hydroxyl-covered hexagonal La2O3(0001) (OH coverage 10.0 nm⁻²), reaction Ru(tmm)(CO)3 → RuC7H6O3* (in which the surface's O-H bond parts; Ru(tmm)(CO)3 = tricarbonyl(trimethylenemethane)ruthenium) at a full inhibitor layer of aniline (bound by aniline + OH* → C6H6N* + H2O; 3.3 per nm²), 1.20 nm² supercell, gas pressure 10 Pa
functional: transition-state theory on rev-vdW-DF2//r2SCAN+rVV10
remark: not checked against measurements; the inhibitors move aside, over an unknown barrier; the slab has a lower form; the surface has many forms, and lower ones may exist; with estimated vibrations
Arrhenius activation energy at 250 °C, relative to the adsorbed state: 1.87 eV
log10(k/s⁻¹) from the adsorbed state at 250 °C: -5.7
log10 of the reactive uptake coefficient at 250 °C: -18.3

clean Ru(0001), Si(NCO)4 adsorbed, 1.01 nm² supercell
functional: transition-state theory on r2SCAN+rVV10
Arrhenius activation energy of molecular desorption at 250 °C: 2.89 eV
log10(A_des / s⁻¹) for molecular desorption at 250 °C: 23.0
log10 of the first-order rate constant for molecular desorption in s⁻¹ at 150 °C: -11.5
log10 of the first-order rate constant for molecular desorption in s⁻¹ at 250 °C: -4.9
log10 of the first-order rate constant for molecular desorption in s⁻¹ at 350 °C: -0.5
log10 of the first-order rate constant for molecular desorption in s⁻¹ at 450 °C: 2.7

OH-terminated amorphous Al2O3 (7.2 OH nm⁻²), reaction MoCl5 → MoCl4* + Cl* at a full inhibitor layer of FC6H4NH2 (bound by FC6H4NH2 + OH* → C6H5NF* + H2O; 3.6 per nm²), 1.11 nm² supercell
functional: r2SCAN+rVV10
remark: not checked against measurements; an unconfirmed saddle; one patch of a glass that a learned potential made; the slab has a lower form
transition-state level, with the zero of energy at the separated reactants: 0.09 eV
shift of the transition-state energy by the inhibitor, inhibited less uninhibited surface, each at its best site: 1.85 eV

clean Cu(111), H2O adsorbed on a full inhibitor layer of thiophene (bound by thiophene → C4H3S* + ½ H2; 4.7 per nm²), 1.48 nm² supercell, gas pressure 10 Pa
functional: transition-state theory on r2SCAN+rVV10
remark: this method missed its lab check on layers' densities and losses; includes a rearrangement of the surface; the reference surface relaxed to a lower form
common logarithm of the fraction of sites occupied by the intact molecule at equilibrium at 250 °C, disregarding reactions: -8.6

clean Pt(111), reaction MoCl5 → MoCl4* + Cl* at a full inhibitor layer of pyridine (bound by pyridine → C5H4N* + ½ H2; 4.2 per nm²), 1.67 nm² supercell
functional: rev-vdW-DF2//r2SCAN+rVV10
remark: not checked against measurements; the adsorbed precursor is ionized, so this holds only at about one per cell
activation barrier relative to the adsorbed state: 1.26 eV

hydroxylated rutile SnO2(110), with 4.7 terminal OH and 4.7 bridging OH per nm², reaction O-H* + MoF6 → O-MoF5* + HF, 1.29 nm² cell
functional: r2SCAN+rVV10
remark: this method missed its lab check on barriers; a lower path may exist; a proton moves first, over the path's highest saddle; sensitive to the slab's thickness
transition-state energy of a proton's move on adsorption (relative to the separated reactants): -0.52 eV

clean NiAl(110), reaction Hf(NMe2)4 → C8H23HfN4* + H* (by C-H scission; Hf(NMe2)4 = tetrakis(dimethylamido)hafnium) at a full inhibitor layer of butanethiol (bound by BuSH → C4H9S* + ½ H2; 6.5 per nm²), less one molecule per cell,, 0.92 nm² supercell, gas pressure 10 Pa
functional: transition-state theory on r2SCAN+rVV10
remark: not checked against measurements; a lower path may exist; a surface atom is drawn up, over an unknown barrier; from a constrained structure, not a true saddle; the reference layer relaxed to a lower form; with estimated vibrations
log10 of the attempt frequency for reaction from the adsorbed state in s⁻¹ at 250 °C: 8.6
log10(k/s⁻¹) from the adsorbed state at 250 °C: -36.4

hydroxylated m-ZrO2(-111) with 4.5 bridging OH/nm², reaction Ru(cymene)(chd) → Ru(cymene)* + chd (Ru(cymene)(chd) = (1,3-cyclohexadiene)(p-cymene)ruthenium), 1.33 nm² supercell
functional: optB88-vdW//r2SCAN+rVV10
remark: not checked against measurements; other bonds change too
reaction energy from the separated reactants to the adsorbed products: 0.02 eV
energy of the separated products relative to the separated reactants: 0.78 eV
desorption energy of the gaseous by-product: 0.76 eV

amorphous Si3N4 with 4.3 NH2 and 4.3 NH per nm², carrying the product of Ru(PhEt)(Et-chd) → Ru(PhEt)* + Et-chd, reaction Ru(PhEt)* + H2 → Ru(PhEt)(H2) (which leaves the surface, with the co-reactant's H-H bond parted), 1.16 nm² cell
functional: rev-vdW-DF2//r2SCAN+rVV10
remark: not checked against measurements; a higher saddle may lie on the way; a lower path may exist; a spin crossing wasn't calculated; includes a rearrangement of the surface; its edge-sharing tetrahedra may be unusually reactive; its electronic state is in doubt; one patch of a glass that a learned potential made; the precursor's own reaction is doubtful; the reference surface relaxed to a lower form; the slab has a lower form; the surface rearranged as it relaxed
activation barrier relative to the adsorbed state: 0.29 eV

clean W(110), reaction MoCp2H2 → MoH(C5H5)2* + H* (MoCp2H2 = bis(cyclopentadienyl)dihydridomolybdenum) at a full inhibitor layer of butanethiol (bound by BuSH → C4H9S* + ½ H2; 6.1 per nm²), less one molecule per cell,, 1.48 nm² supercell
functional: r2SCAN+rVV10
remark: not checked against measurements; other bonds change too; the inhibitors move aside, over an unknown barrier; the reference layer relaxed to a lower form
reaction energy from the separated reactants to the adsorbed products: -0.01 eV

wurtzite CoO(0001) with 5.7 bridging OH per nm² (a model of cobalt's native oxide), reaction [C2H5O]* + Hf(NMe2)4 → NMe2* + [C2H5O]Hf(NMe2)3 (Hf(NMe2)4 = tetrakis(dimethylamido)hafnium) at a full inhibitor layer of ethanol (bound by EtOH + OH* → C2H5O* + H2O; 5.7 per nm²), 1.40 nm² cell, gas at 10 Pa
functional: transition-state theory on HSE06-D3(BJ)//r2SCAN+rVV10
remark: not checked against measurements; an unconfirmed saddle; other bonds change too; with estimated vibrations
lg(r_net / s⁻¹) per site, competing pathways excluded, T = 150 °C: -23.1
lg(r_net / s⁻¹) per site, competing pathways excluded, T = 250 °C: -19.8
lg(r_net / s⁻¹) per site, competing pathways excluded, T = 350 °C: -17.4

Si0.5Ge0.5(100) whose mixed Si-Ge dimers bear OH on Si and H on Ge, on alternating sides of the row, reaction MoO2Cl2 → MoOCl2(H)* + O* (in which the surface's Si-Ge bond parts, with what it took from the surface in brackets) at a full inhibitor layer of (dimethylamino)trimethylsilane (bound by SiMe3(NMe2) + H* → SiC3H9* + C2H7N; 3.3 per nm²), less one molecule per cell,, 1.22 nm² supercell
functional: r2SCAN+rVV10
remark: not checked against measurements; one random arrangement of the alloy; other bonds change too
reaction energy from the separated reactants to the adsorbed products: -1.07 eV